When a C atom (bonded to H, O and C) of intact adsorbed benzaldehyde on dried amorphous SiO2 surface with strained, exposed Si and a free OH density of 1.4 nm⁻² (adsorbed at a surface density of 0.69 × 10¹⁴ per cm²) is calculated with HSE06 ΔSCF on r2SCAN+rVV10 geometries (remark: its lab check passed, but had no case like this; one small patch, and a learned potential made the glass; the surface is metastable, as it has a lower form; at best metastable, as a reacted form is lower; less sure, as electrons probably drifted into a level that the hole pulls down), the C 1s core-level binding energy (CLBE, from the surface's pre-adsorption vacuum level, aligned to one measured peak) is 294.04 eV.